- C_i at the Σ5 (210)[001] STGB of CsCl-type NiAl, solute in its most stable interstitial site, area per solute 0.73 nm²: r²SCAN (remark: not checked against measurements) segregation energy from an interstitial site in bulk NiAl (negative if bound) -1.97 eV
- interstitial H at the metastable form of the coincidence interface of NiAl(110) with N-terminated wurtzite AlN(000-1), solute coverage 1 atom per 0.93 nm², 8:11 coincidence cell, 12.4° rotation, AlN strained 3.7% and -2.7%: RPBE (remark: not checked against measurements; an idealized interface, with no sites tried inside the AlN; the clean interface may be only metastable) segregation energy from an interstitial site in bulk NiAl (negative if bound) (most stable site) -0.70 eV
- H in an interstitial site at the commensurate NiAl(110)/3C-SiC(111) interface with Si termination on the SiC side, solute coverage 1 atom per 1.16 nm², 10:14 coincidence cell, 10.9° rotation, SiC strained 1.4% and -0.6%: RPBE (remark: not checked against measurements; an idealized interface, with no sites tried inside the SiC) segregation energy from an interstitial site in bulk NiAl (negative if bound) (most stable site) -0.57 eV
- interstitial O at the coincidence interface of NiAl(110) with two sheets of graphene, most stable interstitial site, one solute atom per 1.04 nm², matched at 9:20 surface cells, rotated by 30°, graphene strained by 0.8% and -1.2%: r2SCAN+rVV10 (remark: not checked against measurements; an idealized interface, with no sites tried inside the graphene) segregation energy from an interstitial site in bulk NiAl (negative if bound) -2.62 eV